Computed values

## Ba2FeCrO5 (space group P-3m1)
r2SCAN+U results
maximum local magnetic moment: 3.64 Bohr magnetons
magnetisation μ0M: 0.00 T
energetic preference for ferromagnetism over the lowest-lying alternative ordering: -140 meV per magnetic atom

## Sr2ZnO6Se (space group P1)
r2SCAN meta-GGA results
volume per atom: 14.7 Å^3/atom

## Mn2Nb9S6 (space group P-62m), double counting: fixed, bands: pbesol, kelvin: 600
PBEsol+DMFT at 600 K with a fixed double counting, paramagnetic results
charge gap of the paramagnetic DMFT solution: 0.0 eV
m*/m_DFT from DMFT: 1.21
linear specific-heat coefficient γ (DMFT, per f.u.): 38.0 mJ/(mol K²)
DMFT persistent local moment: 0.32 Bohr magnetons
DMFT instantaneous local magnetic moment: 1.97 Bohr magnetons

## Mg3Ba2O5 (space group Cmc2_1)
r2SCAN meta-GGA results
net spin moment: 0.00 Bohr magnetons per atom